Calculated properties

| Crystal | Space group | System | Theory | Remark | Surface energy σ [J/m^2] |
|---|---|---|---|---|---|
| (13-41)-oriented Ru3RhSb9Te3 surface | R3 | - | r²SCAN | may be polar | 0.97 |
| NaTlS | Pnma | (010) surface | r²SCAN | - | 0.24 |
| (01-18)-oriented VMo2C2 surface | R-3m | - | r²SCAN | - | 2.07 |
| (10-13)-oriented barium polonide surface | P63/mmc | - | r2SCAN+rVV10 | - | 0.54 |
| (010)-oriented TlInGaI3 surface | P21/m | - | r2SCAN+rVV10 | - | 0.26 |
| (22-1)-oriented zirconium molybdate surface | C2/c | - | r²SCAN | perhaps lowered by a distortion | 0.64 |
| (101)-oriented OsIr3Al4 surface | P4/mmm | - | r²SCAN | - | 2.86 |
| BaSrMgIrO6 | F-43m | (111) surface | r²SCAN | - | 1.29 |
| (210)-oriented AcTa2O6 surface | P4/mmm | - | r2SCAN+rVV10 | - | 1.36 |
| Fe3Sn | Pm-3m | (111) surface | r²SCAN | - | 1.33 |
| (20-21)-oriented Mn3Co3Ge2P surface | P-62m | - | r²SCAN | - | 1.51 |
| Al9Sb5Te6 | Pmm2 | (100) surface | r2SCAN+rVV10 | - | 0.53 |
| KNa2As | Fm-3m | (100) surface | r2SCAN+rVV10 | - | 0.51 |
| (11-20)-oriented Al2WN4 surface | R-3 | - | r²SCAN | - | 1.91 |
| (110)-oriented Sr3Ir2O8 surface | P21/m | - | r²SCAN | - | 0.77 |
| NiSn2 | Fm-3m | (110) surface, no spin | r²SCAN | - | 0.72 |
| (001)-oriented La2AlI3 surface | P21/c | - | r²SCAN | - | 0.03 |
| (010)-oriented Li2Cd3GeTe4S2 surface | P1 | - | r²SCAN | - | 0.24 |
| (001)-oriented strontium hafnate surface | Pnma | - | r²SCAN | - | 1.43 |
| (131)-oriented MgMnB4 surface | Cmmm | - | r²SCAN | - | 2.10 |
| (212)-oriented Hf2Ni2Sn surface | P42/mnm | spin-unpolarized | r²SCAN | - | 1.89 |
| (11-20)-oriented ordered Cd0.25Zn0.75Se surface | P63mc | - | r2SCAN+rVV10 | - | 0.48 |
| Y3Pt3InSb2 | Imm2 | (121) surface | r²SCAN | - | 1.18 |
| (20-1)-oriented Cs2BaW2O8 surface | C2/c | - | r²SCAN | - | 0.26 |
| Cs4Te2Se3S | Pm | (110) surface | r2SCAN+rVV10 | - | 0.27 |
| (100)-oriented NaW2O4I4Cl surface | Cc | - | r2SCAN+rVV10 | - | 0.15 |
| (112)-oriented Cs2Zn3Te4 surface | Ibam | - | r²SCAN | - | 0.23 |
| Y2RuB6 | Pbam | (041) surface | r²SCAN | - | 2.31 |
| (010)-oriented Ba2NiTeO6 surface | C2/m | - | r2SCAN+U | - | 0.96 |
| (111)-oriented CsTlBr3 surface | Fm-3m | different surface termination | r2SCAN+rVV10 | - | 0.20 |
| (100)-oriented Ta7Sb surface | F4132 | - | r²SCAN | - | 2.51 |
| (210)-oriented AgS surface | F-43m | - | r²SCAN | - | 0.13 |